Simulation summary

Calculations on the recoil ejection of SiCl from the surface of H-terminated Si(111) (one H per surface Si) after addition of 0.9 HCl per nm² (individual trajectory after a 9.623 eV surface-normal kick toward the vacuum on SiCl as a whole, linked to the slab by 3 Si–Si bonds, its Si located 2.24 Å below the uppermost atom, 1.15 nm² cell at 0 K) with r2SCAN molecular dynamics yield a magnetic moment summed over the atomic spheres of the SiCl at 9.68 fs of 0.00 Bohr magnetons, a magnetic moment summed over the atomic spheres of the SiCl at 20.16 fs of 0.00 Bohr magnetons, a magnetic moment summed over the atomic spheres of the SiCl at 33.91 fs of 0.00 Bohr magnetons, a magnetic moment summed over the atomic spheres of the SiCl at 49.29 fs of 0.17 Bohr magnetons, a magnetic moment summed over the atomic spheres of the SiCl at 69.09 fs of 0.12 Bohr magnetons and a magnetic moment summed over the atomic spheres of the SiCl at 93.29 fs of 0.24 Bohr magnetons.